Simulation summary

Compound & Space group & System & Functional & D(E) averaged from about 0.4 eV below to about 0.4 eV above E$_F$ [states/eV per atom] \\
\hline
Hf$_2$ZrTi$_3$N$_6$ & Cm, No. 8 & bismuth dopant on a titanium site (site 3 of 3), 16.7% Bi-doped & r²SCAN+rVV10 & 0.368 \\
PtTe2 & P-3m1 & Ga substituting for Pt, 1 in 9 & HSE & 0.261 \\
Sc$_3$P & Pnma, No. 62 & neutral scandium vacancy defect (14-fold site), 32-atom host supercell & r²SCAN+rVV10 & 0.978 \\
YIn$_{15}$P$_{16}$ & Im$\bar{3}$m, No. 229 & - & AM05 & 0.489 \\
TaMo$_2$SeS$_5$ & Cm, No. 8 & - & vdW-DF2 & 0.345 \\
Sr$_5$As$_3$ & P6$_3$/mcm, No. 193 & silicon dopant on an arsenic site, site fraction 1/12 & DFT-LDA & 0.233 \\
alpha-yttrium dicarbide & - & sulfur dopant on a carbon site, 10% S-doped & PBEsol+SOC & 0.233 \\
Zr$_8$C$_4$O & P$\bar{4}$m2, No. 115 & - & r²SCAN+rVV10 & 0.474 \\